First-principles data

Q: What does DFT (r2SCAN) give for Tl2Te3 (Pnma)?
A: The optical permittivity ε<sub>opt</sub> is 19.44, the frequency of the lowest-lying optic mode at the zone centre is 13 cm-1 and the highest optical phonon frequency for q → 0 including the nonanalytic term is 149 cm-1.

Q: What does hybrid DFT (HSE06) give for Lu<sub>2</sub>Te<sub>3</sub> (Fddd, orthorhombic)?
A: The theoretical band gap is 1.10 eV.

Task: estimate the DFT (r2SCAN) result for PaOS (P4/nmm).
Answer: formation energy -2.96 eV atom⁻¹

Task: estimate the DFT (r2SCAN) result for BaYAgS<sub>3</sub> (C2/m, monoclinic).
Answer: theoretical E<sub>P</sub> at the smallest direct gap 0.00 eV

Q: What does r²SCAN, of the electrons alone, at long wavelengths give for Cs<sub>2</sub>BiReO<sub>6</sub> (C2/c, monoclinic)?
A: The refractive index (RI) is 1.677 and the optical birefringence is 0.156.

Task: estimate the an optimally tuned hybrid (PBE-based) result for TlCl (Cmcm, orthorhombic).
Answer: tuned fraction of short-range exact exchange 35.1 % and mean-square spread of the Wannier orbital chosen for optimal tuning 2.02 Å²

Task: estimate the r²SCAN+U result for Mg<sub>2</sub>CoMo<sub>2</sub>O<sub>5</sub> (C2/m, monoclinic).
Answer: magnetic moment per atom 0.03 μB per atom

Q: What does r²SCAN+rVV10 give for SrSiH<sub>6</sub> (R-3, rhombohedral)?
A: The magnetic moment per atom is 0.00 μB per atom.